Calculated properties

compound & space group & system & method & remark & result \\
\hline
wolfram (W) & Im$\bar{3}$m & ordered alloy with Ca on 1 of 16 W sites, charge-neutral W$_{15}$Ca cell with Pm-3m symmetry, uniaxial tensile loading along [100], all other stress components relaxed to zero & DFT-r2SCAN & - & bond length d of the most stretched W–W pair at a tensile strain of 12.5% 3.729 Å; bond length d of the most stretched W–W pair at a tensile strain of 15% 3.852 Å; bond length d of the most stretched W–W pair at a tensile strain of 17.5% 3.978 Å \\
pentatungsten trisilicide (W$_{5}$Si$_{3}$) & I4/mcm & W$_{5}$Si$_{3}$-type phase, stretched in the [001] direction under uniaxial stress conditions & DFT-r2SCAN & past the first instability in r2SCAN & bond length d of the most stretched W–W pair at a tensile strain of 7.5% 2.654 Å; bond length d of the most stretched W–W pair at a tensile strain of 10% 2.716 Å; bond length d of the most stretched W–W pair at a tensile strain of 12.5% 2.777 Å; bond length d of the most stretched W–W pair at a tensile strain of 15% 2.839 Å; bond length d of the most stretched W–W pair at a tensile strain of 17.5% 2.901 Å; bond length d of the most stretched W–W pair at a tensile strain of 20% 2.962 Å \\